DFT results

HSE06 on r2SCAN geometries run on amorphous In-Ga-Zn oxide (In:Ga:Zn = 1:3:2), In atom (bonded to 6 O; 3.62 Å from the defect) at an O vacancy holding one H (charge -1; as H on metal; the missing O was bonded to 2 Ga and 1 Zn; nearest metals Ga at 1.6 Å, Zn at 1.7 Å, Ga at 1.9 Å, Ga at 2.9 Å and Zn at 3.4 Å) (remark: such values missed their lab check, which had only other elements; a learned potential made the glass; it may ionize in a larger cell; metals trap two of the electrons, and in HSE06 such forms are almost never as stable as charge +1) finished: C_Q(¹¹⁵In) = 130 MHz
DFT (r2SCAN) run on amorphous ternary oxide containing indium and gallium in a mole ratio of 2 to 1, In atom (with a share of the trapped electrons; neighbours O at 2.17, 2.23, 2.31 and 2.34 Å; nearest metal Ga at 2.76 Å; 1.94 Å from the defect) at an O vacancy holding one H (charge -1; as H on metal; the missing O was bonded to 1 In and 2 Ga; nearest metals Ga at 1.7 Å, Ga at 1.9 Å, In at 1.9 Å, In at 3.2 Å and In at 3.3 Å) (remark: such values missed their lab check, which had only other elements; a learned potential made the glass; it may ionize in a larger cell; metals trap two of the electrons, and in HSE06 such forms are almost never as stable as charge +1; the sign means little, as η is near 1) finished: C_Q(¹¹⁵In) = -216 MHz, electric field gradient asymmetry parameter = 0.97
LAK on r2SCAN geometries run on amorphous InGaZnO4 cooled from the melt at 3 K/ps, In atom (bonded to 6 O; 3.57 Å from the defect) at an O vacancy (charge +2; the missing O was bonded to 2 Ga and 2 Zn; nearest metals Ga at 2.1 Å, Zn at 2.2 Å, Zn at 2.3 Å, Ga at 2.4 Å and In at 3.4 Å) (remark: such values missed their lab check, which had only other elements; a learned potential made the glass; the sign means little, as η is near 1) finished: C_Q(¹¹⁵In) = 257 MHz
DFT (r2SCAN) run on amorphous indium gallium zinc oxide with an atomic ratio of In:Ga:Zn = 2:3:1, In atom (bonded to 6 O; to 5 O without the defect; 2.64 Å from the defect) at interstitial H (charge +1; as a hydroxyl; nearest metals Zn at 2.5 Å, Ga at 2.6 Å, In at 2.6 Å, In at 2.7 Å and In at 2.7 Å) (remark: such values missed their lab check, which had only other elements; a learned potential made the glass; the sign means little, as η is near 1) finished: C_Q(¹¹⁵In) = -207 MHz, electric field gradient asymmetry parameter = 1
HSE06 on r2SCAN geometries run on amorphous ternary oxide containing indium and zinc in a mole ratio of 1 to 1, In atom (bonded to 6 O; 2.70 Å from the defect) at interstitial H (charge +1; as a hydroxyl; nearest metals In at 2.4 Å, Zn at 2.4 Å, In at 2.7 Å, Zn at 2.7 Å and In at 2.7 Å) (remark: such values missed their lab check, which had only other elements; a learned potential made the glass) finished: C_Q(¹¹⁵In) = -143 MHz
LAK on r2SCAN geometries run on amorphous In-Ga-Zn oxide (In:Ga:Zn = 5:1:6), In atom (bonded to 5 O; 2.04 Å from the defect) at an O vacancy with one H 2.7 Å away (charge -1; as H on metal; the missing O was bonded to 1 In and 3 Zn; the metals nearest to the vacant site are Zn at 1.6 Å, Zn at 1.8 Å, In at 2.0 Å, Zn at 2.2 Å and Zn at 3.1 Å) (remark: such values missed their lab check, which had only other elements; a learned potential made the glass; it may ionize in a larger cell; metals trap two of the electrons, and in HSE06 such forms are almost never as stable as charge +1) finished: C_Q(¹¹⁵In) = 251 MHz
HSE06 on r2SCAN geometries run on amorphous In-Zn oxide (In:Zn = 2:1), In atom (bonded to 5 O; 3.26 Å from the defect) at an O vacancy (charge +2; the missing O was bonded to 1 In and 3 Zn; nearest metals Zn at 1.8 Å, Zn at 2.0 Å, In at 2.7 Å, Zn at 2.7 Å and In at 3.3 Å) (remark: such values missed their lab check, which had only other elements; a learned potential made the glass) finished: C_Q(¹¹⁵In) = 275 MHz
HSE06 on r2SCAN geometries run on amorphous indium gallium zinc oxide with an atomic ratio of In:Ga:Zn = 3:1:1, In atom (with a share of the trapped electrons; neighbours O at 2.12, 2.16, 2.31 and 2.39 Å; nearest metal Zn at 3.13 Å; 1.86 Å from the defect) at an O vacancy (charge 0; the missing O was bonded to 4 In; nearest metals In at 1.9 Å, In at 2.3 Å, In at 2.6 Å, In at 2.6 Å and In at 2.8 Å) (remark: such values missed their lab check, which had only other elements; a learned potential made the glass; it may ionize in a larger cell) finished: C_Q(¹¹⁵In) = -179 MHz, electric field gradient asymmetry parameter = 0.55
r2SCAN with semicore states run on amorphous In-Ga oxide (In:Ga = 3:1), In atom (bonded to 5 O at 2.07 to 2.36 Å), defect-free, quenched sample 5 (remark: such values missed their lab check, which had only other elements; a learned potential made the glass) finished: C_Q(¹¹⁵In) = 279 MHz
DFT (r2SCAN) run on amorphous ternary oxide containing indium and zinc in a mole ratio of 5 to 1, In atom (bonded to 4 O and 1 H; to 5 O without the defect; 2.10 Å from the defect) at an O vacancy holding one H (charge +1; as H on metal; the missing O was bonded to 4 In; nearest metals In at 2.1 Å, In at 2.2 Å, In at 2.2 Å, In at 2.4 Å and In at 3.8 Å) (remark: such values missed their lab check, which had only other elements; a learned potential made the glass; includes a lasting rearrangement of the glass) finished: C_Q(¹¹⁵In) = 204 MHz, electric field gradient asymmetry parameter = 0.84
DFT (r2SCAN) run on amorphous indium gallium zinc oxide with an atomic ratio of In:Ga:Zn = 2:1:2, In atom (bonded to 6 O; to 5 O without the defect; 3.57 Å from the defect) at an O vacancy holding two H (charge 0; as two H on metals; the missing O was bonded to 1 In, 1 Ga and 1 Zn; nearest metals Ga at 1.7 Å, Zn at 2.1 Å, In at 2.2 Å, Zn at 3.4 Å and Ga at 3.5 Å) (remark: such values missed their lab check, which had only other elements; a learned potential made the glass) finished: C_Q(¹¹⁵In) = 196 MHz, electric field gradient asymmetry parameter = 0.50
r2SCAN with semicore states run on In2O3 in the amorphous state, In atom (bonded to 5 O at 2.10 to 2.21 Å), quenched sample no. 7, free of defects (remark: such values missed their lab check, which had only other elements; a learned potential made the glass) finished: C_Q(¹¹⁵In) = -169 MHz
LAK on r2SCAN geometries run on amorphous ternary oxide containing indium and gallium in a mole ratio of 1 to 1, In atom (bonded to 6 O; to 5 O without the defect; 2.46 Å from the defect) at interstitial H (charge +1; as a hydroxyl; nearest metals In at 2.5 Å, In at 2.6 Å, In at 2.7 Å, Ga at 2.8 Å and Ga at 2.8 Å) (remark: such values missed their lab check, which had only other elements; a learned potential made the glass; includes a lasting rearrangement of the glass; the sign means little, as η is near 1) finished: C_Q(¹¹⁵In) = -192 MHz
LAK on r2SCAN geometries run on amorphous ternary oxide containing indium and gallium in a mole ratio of 1 to 2, In atom (bonded to 5 O at 2.08 to 2.33 Å), quenched sample no. 7, free of defects (remark: such values missed their lab check, which had only other elements; a learned potential made the glass) finished: C_Q(¹¹⁵In) = 307 MHz
LAK on r2SCAN geometries run on amorphous In-Ga-Zn oxide (In:Ga:Zn = 5:1:3), In atom (with a share of the trapped electrons; neighbours O at 2.14, 2.23, 2.23 and 2.32 Å; nearest metal In at 2.97 Å; 1.98 Å from the defect) at an O vacancy holding one H (charge -1; as H on metal; the missing O was bonded to 3 In and 1 Zn; nearest metals In at 1.6 Å, In at 2.0 Å, Zn at 2.1 Å, In at 2.7 Å and In at 3.4 Å) (remark: such values missed their lab check, which had only other elements; a learned potential made the glass; it may ionize in a larger cell; metals trap two of the electrons, and in HSE06 such forms are almost never as stable as charge +1) finished: C_Q(¹¹⁵In) = 279 MHz, electric field gradient asymmetry parameter = 0.39
HSE06 on r2SCAN geometries run on amorphous ternary oxide containing indium and gallium in a mole ratio of 1 to 5, In atom (bonded to 6 O and 1 H; to 5 O without the defect; 2.30 Å from the defect) at interstitial H (charge -1; as H on metal; nearest metals Ga at 1.5 Å, In at 2.3 Å, Ga at 2.3 Å, Ga at 3.5 Å and Ga at 3.5 Å) (remark: such values missed their lab check, which had only other elements; a learned potential made the glass; usually not the lowest form at this charge; includes a lasting rearrangement of the glass) finished: C_Q(¹¹⁵In) = 354 MHz
LAK on r2SCAN geometries run on amorphous indium gallium zinc oxide with an atomic ratio of In:Ga:Zn = 4:1:1, In atom (bonded to 6 O; 3.79 Å from the defect) at an O vacancy (charge 0; the missing O was bonded to 3 In; nearest metals In at 1.5 Å, In at 2.3 Å, In at 2.8 Å, In at 3.8 Å and In at 3.9 Å) (remark: such values missed their lab check, which had only other elements; a learned potential made the glass; includes a lasting rearrangement of the glass; the sign means little, as η is near 1) finished: C_Q(¹¹⁵In) = 190 MHz
LAK on r2SCAN geometries run on amorphous indium gallium zinc oxide with an atomic ratio of In:Ga:Zn = 1:4:1, In atom (bonded to 5 O; 3.78 Å from the defect) at an O vacancy holding one H (charge -1; as H on metal; the missing O was bonded to 2 Ga and 1 Zn; nearest metals Zn at 1.6 Å, Ga at 1.7 Å, Ga at 1.9 Å, Ga at 3.2 Å and Ga at 3.2 Å) (remark: such values missed their lab check, which had only other elements; a learned potential made the glass; metals trap two of the electrons, and in HSE06 such forms are almost never as stable as charge +1) finished: C_Q(¹¹⁵In) = -289 MHz
DFT (r2SCAN) run on amorphous indium gallium zinc oxide with an atomic ratio of In:Ga:Zn = 10:1:1, In atom (bonded to 5 O; to 6 O without the defect; 2.79 Å from the defect) at an O vacancy with one H 2.1 Å away (charge -1; as H on metal; the missing O was bonded to 3 In and 1 Zn; the metals nearest to the vacant site are In at 1.6 Å, In at 1.8 Å, Zn at 2.4 Å, In at 2.8 Å and In at 3.5 Å) (remark: such values missed their lab check, which had only other elements; a learned potential made the glass; it may ionize in a larger cell; metals trap two of the electrons, and in HSE06 such forms are almost never as stable as charge +1) finished: C_Q(¹¹⁵In) = -308 MHz, electric field gradient asymmetry parameter = 0.58
DFT (r2SCAN) run on amorphous indium gallium zinc oxide with an atomic ratio of In:Ga:Zn = 3:2:1, In atom (bonded to 5 O; 3.73 Å from the defect) at an O vacancy holding one H (charge +1; as H on metal; the missing O was bonded to 1 In and 2 Ga; nearest metals Ga at 1.7 Å, Ga at 2.1 Å, In at 2.5 Å, Ga at 3.0 Å and Zn at 3.6 Å) (remark: such values missed their lab check, which had only other elements; a learned potential made the glass; the sign means little, as η is near 1) finished: C_Q(¹¹⁵In) = -153 MHz, electric field gradient asymmetry parameter = 0.90
HSE06 on r2SCAN geometries run on amorphous ternary oxide containing indium and zinc in a mole ratio of 1 to 2, In atom (bonded to 5 O; 3.98 Å from the defect) at an O vacancy holding one H (charge +1; as H on metal; the missing O was bonded to 1 In and 3 Zn; nearest metals Zn at 1.9 Å, Zn at 1.9 Å, In at 2.4 Å, Zn at 2.8 Å and In at 3.0 Å) (remark: such values missed their lab check, which had only other elements; a learned potential made the glass; includes a lasting rearrangement of the glass) finished: C_Q(¹¹⁵In) = 238 MHz